Calculations on AgCuAl2 (P4mm) with MACE-MPA-0 (machine-learned potential) yield a volume of 15 A^3/atom.
Calculations on a neutral vacant P site in SnP₃ (R-3m) (P-rich limit, 32-atom supercell) with GGA-PBE yield a defect formation enthalpy ΔHf of 1.3 eV.